crystal	symmetry	case	functional	result
Zn₂SnSiN₄	I4̄, no. 82	-	HSE06@PBE	computed band gap 2.60 eV
hexagonal-diamond Ge (112̄0) surface	-	8.0 Å film, hydrogen-capped	PBE+rVV10L	computed smallest direct gap 1.629 eV
Ge₃Si₂C	P3m1, no. 156	Al_Ge (next to 3 Ge and 1 Si), 1 in 12	GFN1-xTB (tight binding)	density of states within about 0.4 eV of the Fermi level 0.170 states/eV per atom
Ta₃V₃B₄	P2/m, no. 10	neutral Va_B (site 1 of 2), 30-atom cell, from the pure elements	r2SCAN meta-GGA	defect formation energy 3.17 eV